crystal & system & functional & remark & result \\
\hline
Sm-doped tetragonal (P42/nmc) ZrO2 with Sm on 18.8% of cation sites and compensating vacancies on 4.69% of O sites & stress-free, one quasi-random Zr26Sm6O61 cell & r2SCAN+rVV10 & the tetragonal cell is distorted, and is tetragonal only on average; nearer to cubic than to tetragonal & effective coordination number of Sm 7.8; mean bond length of Sm 2.372 Å; effective coordination number of Zr 6.6; mean bond length of Zr 2.156 Å; effective coordination number of O 3.5; mean bond length of O 2.184 Å \\
HfO2:Sm (6.25 cat%) in the monoclinic P21/c phase with compensating V_O on 1.56% of sites & stress-free, one quasi-random Hf30Sm2O63 cell & r2SCAN+rVV10 & - & effective coordination number of Sm 6.8; mean bond length of Sm 2.310 Å; effective coordination number of Hf 6.6; mean bond length of Hf 2.124 Å; effective coordination number of O 3.4; mean bond length of O 2.131 Å \\
polar Pca2₁ phase of Hf0.5Zr0.5O2 with 18.8 cat.% Sm and compensating vacancies on 4.69% of O sites & stress-free, one quasi-random Hf13Zr13Sm6O61 cell & r2SCAN+rVV10 & the polar phase is strongly distorted; a more distorted form of the stress-free polar phase is lower & effective coordination number of Sm 6.7; mean bond length of Sm 2.339 Å; effective coordination number of Hf 6.5; mean bond length of Hf 2.124 Å; effective coordination number of Zr 6.3; mean bond length of Zr 2.136 Å \\